First-principles data

AM05 gives Mg2S3TeZn2 [Cmmm] a density of states within about 0.2 eV of the Fermi level of 0.114 states/eV per atom. WC gives Al2CuV [P4/mmm] (keeping the VPtAl2 lattice) a density of states within about 0.2 eV of the Fermi level of 0.456 states/eV per atom and a mean Fermi velocity of 3.571 10⁵ m/s. HSE gives HgMg2S5Zn2 [R3m] a volume of 22.2 Å³/atom. LDA gives Nb2Pd [Fmmm] a volume of 16.1 Å³/atom.